Calculated properties

CrRuP (Pnma), transition: Néel
functional: r2SCAN fit to orders
Néel temperature in the mean-field approximation from a fit to the energies of magnetic configurations: 1298 K
paramagnetic Curie temperature θ$_p$ by total-energy mapping of magnetic orders: -1028 K
spin-wave bandwidth (total-energy mapping method): 265 meV
spin-wave velocity (total-energy mapping): 102.9 km s⁻¹

LiNi$_2$VO$_4$ (P$\bar{1}$)
functional: r2SCAN+U
density ρ: 5.50 g/cm3
ΔE vs. competing phases: 46 meV per atom

KNaSnTe$_5$ (I4/mcm)
functional: r2SCAN meta-GGA
heat of formation: -0.55 eV per atom

NaCl-type lanthanum antimonide
functional: r2SCAN meta-GGA
density ρ: 6.12 g/cm3
ΔE vs. competing phases: -293 meV per atom
cohesive energy per atom: 4.77 eV per atom
electronic density of states at the Fermi level N(E$_F$): 0.057 per eV per atom
measured: cohesive energy 913 kJ/mol (heats of formation)